We ran r²SCAN+U on CuCrV4O12 (C2) (remark: without LO-TO splitting) and found that its highest optical phonon frequency at Γ is 944 cm⁻¹.
We ran r²SCAN+rVV10 on V2Te9 (C2/c) (remark: may be too low, without LO-TO splitting) and found that its upper limit of the phonon spectrum is 260 cm⁻¹.
When LiYSiO4 (P21/c) is calculated with r²SCAN (remark: without LO-TO splitting), the highest optical phonon frequency at Γ is 1002 cm⁻¹.
When Hf2Sr3O7 (#68) is calculated with HSE06, the high-frequency relative permittivity is 3.71, the refr. index is 1.93, the refractive index anisotropy (Δn) is 0.016, the below-gap reflectance is 0.100 and the electronic polarizability is 19.8 Å³ per formula unit.